Task: estimate the DFT-r2SCAN result for Zn4MnOS4 [Cm].
Answer: mean net atomic charge of Zn from Bader analysis 1.04 e, mean net atomic charge of Mn from Bader analysis 1.21 e, mean net atomic charge of O from Bader analysis -1.26 e and mean net atomic charge of S from Bader analysis -1.03 e

Q: What does DFT-r2SCAN give for SrSn [Pnma]?
A: The colour parameter L* is 74, the CIELAB a* is 2, the b* value is 4 and the chroma in the CIE L*a*b* colour space is 4.

Q: What does DFT-r2SCAN give for Al3CuRh2Hf3 [P-62m]?
A: The aluminum 3p occupation number per atom is 2.4 and the band center ε_3p − EF of occupied Al states is -3.23 eV.

Q: What does DFT-r2SCAN give for Sr2IrN2 [I4/mmm]?
A: The plasma energy ħω_p is 1.61 eV, the RMS Fermi velocity is 2.04 ×10⁵ m/s, the product of electrical resistivity ρ and carrier mean free path λ is 39.6 ×10⁻¹⁶ Ω m², the minimum plasma energy ħω_p is 1.60 eV, the maximum Drude plasma frequency is 1.62 eV and the resistivity × MFP along the best axis is 37.6 ×10⁻¹⁶ Ω m².

Q: What does DFT-r2SCAN give for RuNb2Ta3 [Imma]?
A: The Ta 5d projected DOS at the Fermi level (states/eV per Ta atom) is 0.61, the Nb 4d projected DOS at the Fermi level (states/eV per Nb atom) is 0.87 and the Ru 4d projected DOS at the Fermi level (states/eV per Ru atom) is 0.37.

Task: estimate the DFT-r2SCAN result for InLa2O2 [I4/mmm].
Answer: lanthanum 5d occupation number per atom 1.3, La 5d-band center vs. VBM (occupied states) -4.16 eV, lanthanum 4f occupation number per atom 0.2, La 4f-band center vs. VBM (occupied states) -3.57 eV, indium 5s occupation number per atom 1.5 and In 5s-band center vs. VBM (occupied states) -4.89 eV

Q: What does DFT-r2SCAN give for Mg16Al12Ge [R3m]?
A: The mean Bader atomic volume of magnesium is 8.2 Å3, the mean Bader atomic volume of aluminum is 34.1 Å3 and the mean Bader atomic volume of germanium is 29.0 Å3.

Task: estimate the r²SCAN+U result for RaCr2(P2O7)2 [P-1].
Answer: CBM effective mass 3.40 mₑ

Task: estimate the r²SCAN+U+rVV10 result for MnTlCsBr4 [P21/m].
Answer: EFG Vzz (Mn) -0.95 ×10²¹ V/m², Mn quadrupolar asymmetry parameter ηQ 0.73, modulus of the manganese nuclear quadrupole coupling e²Qq/h 7.55 MHz and frequency of the uppermost Mn NQR line 2.09 MHz

Task: estimate the DFT-r2SCAN result for GaNi2Si3 [C2221].
Answer: imaginary part of the interband dielectric function at 0.5 eV 16, imaginary part of the interband dielectric function at 0.75 eV 30, imaginary part of the interband dielectric function at 1 eV 32, imaginary part of the interband dielectric function at 1.25 eV 24, imaginary part of the interband dielectric function at 1.5 eV 19 and imaginary part of the interband dielectric function at 2 eV 18

Q: What does DFT-r2SCAN give for RuV7 [Im-3m]?
A: The mean net atomic charge of V from Bader analysis is 0.27 e and the mean net atomic charge of Ru from Bader analysis is -1.88 e.

Q: What does DFT-r2SCAN give for Zr5RhSb3 [P63/mcm]?
A: The V/N is 21.2 A^3/atom.